First-principles data

NbF5 [C2/m]; r2SCAN+rVV10; electron band mass 5.70 m_0
ScYC [No. 12]; r2SCAN+rVV10; net magnetic moment μ 0.10 μB per atom
Ga₃RhLa [No. 63]; r²SCAN; hyperbolic bandwidth 0.00 eV; interband ε2 averaged over 800–2500 nm 37
OsIn₂Ba₃O₉ [No. 71]; r²SCAN; avg. Bader vol. (Ba) 22.3 Å^3; avg. Bader vol. (In) 11.0 Å^3; avg. Bader vol. (Os) 9.9 Å^3; avg. Bader vol. (O) 13.0 Å^3
In₁₂MgCa₃ [No. 123]; r²SCAN; In–In nearest-neighbor distance 3.21 angstrom; minimum Mg–In interatomic distance 3.21 angstrom; minimum Ca–In interatomic distance 3.30 angstrom
AlAuNb₂ [No. 123]; r²SCAN; real dielectric function ε1(633 nm) -3.8; ε2 at 633 nm 19
TeSe₂ [No. 12]; r2SCAN+rVV10; in-plane electron effective mass 0.24 m_0; electron density-of-states effective mass 0.47 m_0; NC (300 K) 8.2e+18 per cm³; energy separation between the two lowest conduction bands 1.16 eV; hole effective mass mp* 0.35 m_0; hole eff. mass (in-plane) 0.30 m_0
Mn₅MgSe₆ [No. 12]; r²SCAN; principal EFG component Vzz at the Mg site 0.065 ×10²¹ V/m²; EFG asymmetry (Mg) 0.72; Mg NQCC (absolute value) 0.313 MHz; highest NQR transition frequency for Mg 0.087 MHz
hexagonal BaBr₂; r2SCAN+rVV10; modulus of elasticity in shear 14.5 GPa; Young's modulus E 38.0 GPa; Poisson's coefficient ν 0.31; density ρ 4.92 g/cm^3; B 33.1 GPa; universal elastic anisotropy index 0.13 [experiment: BaBr2 (C23, Pnma): density 4.781 g/cm³; BaBr2 (Pnma): bulk modulus 38.6 GPa]
sulvanite-type Cu3TaSe4 [P-43m]; r²SCAN; avg. Bader vol. (Cu) 15.0 Å^3; avg. Bader vol. (Ta) 14.3 Å^3; avg. Bader vol. (Se) 30.7 Å^3
KGaC₂O₆ [No. 148]; r²SCAN; splitting of the top two valence bands 0.01 eV
BiPd₂BaAs [No. 11]; r²SCAN; interband imaginary permittivity ε″ at 0.5 eV 49; interband imaginary permittivity ε″ at 0.75 eV 34; interband imaginary permittivity ε″ at 1 eV 30; interband imaginary permittivity ε″ at 1.25 eV 26; interband imaginary permittivity ε″ at 1.5 eV 15; interband imaginary permittivity ε″ at 2 eV 8.4
Chevrel-phase Mo₆YSe₈; r²SCAN; unscreened plasma energy of the conduction electrons 1.25 eV; lowest unscreened intraband plasma energy over electric-field directions 0.82 eV; lowest plasmon excitation energy 21.32 eV; opaque-surface solar absorptance α_sol 60 %; light transmittance τv of a 10 nm layer 28 %; hyperbolic bandwidth 0.00 eV
half-Heusler RuNbSb [No. 216]; r²SCAN; compression modulus 182 GPa
C₁₄H₁₇N₃O₄S [No. 2]; r2SCAN+rVV10; electron density-of-states effective mass 12 m_0; NC (300 K) 1.1e+21 per cm³; energy separation between the two lowest conduction bands 0.03 eV; hole effective mass mp* 7.2 m_0; density of states effective mass of holes 7.4 m_0; effective density of states at the valence band edge at 300 K 5e+20 per cm³
Pt₂AcSi₂ [No. 129]; r²SCAN; ħω_p 4.59 eV; r.m.s. Fermi speed 5.50 ×10⁵ m/s; product of resistivity and mean free path 13.7 ×10⁻¹⁶ Ω m²; minimum plasma energy ħω_p 2.13 eV; maximum plasma frequency 5.41 eV; ρ0λ along the best axis 9.90 ×10⁻¹⁶ Ω m²